{"formula": "N1 O1 Zr3", "sg": "R3c", "xc": "BLYP", "remark": "doubtful: it includes the strain energy of another functional's geometry", "Zr₃O₂–Zr₃N₂ mixing energy (R3̄c endmembers as reference) [meV/atom]": -9.084}